DFT results

| compound | symmetry | case | functional | remark | surface energy [J m⁻²] |
|---|---|---|---|---|---|
| HoScRe3Os (10-10) surface | P6_3mc | - | r2SCAN meta-GGA | - | 2.38 |
| CoNiGa2Ge (0001) surface | P3m1 | no spin | GGA-PBEsol | - | 1.48 |
| Li2Ir2Zn3Ga (110) surface | Pn-3m | - | r2SCAN meta-GGA | - | 1.30 |
| SiOTe (001) surface | P2_1/c | - | r2SCAN+rVV10 | - | 0.11 |
| Pt8Al (310) surface | C2/m | - | r2SCAN meta-GGA | - | 1.91 |
| RbSiF5 (001) surface | Cm | - | r2SCAN+rVV10 | - | 0.04 |
| KIn3Cr2V2Cl12 (20-1) surface | C2 | - | r2SCAN meta-GGA | - | 0.28 |
| Ti4ON3 (100) surface | Pm-3m | - | r2SCAN meta-GGA | - | 1.40 |
| Al2GeS (211) surface | I-42d | - | r2SCAN meta-GGA | - | 0.84 |
| ScTi2Ru4Bi (100) surface | I4/mmm | - | GGA-PBEsol | - | 2.17 |
| Ca2TbAu2As2 (01-15) surface | R-3m | - | r2SCAN meta-GGA | - | 0.48 |
| franklinite (ZnFe2O4) | - | (311) face | r2SCAN+U | may be polar | 1.39 |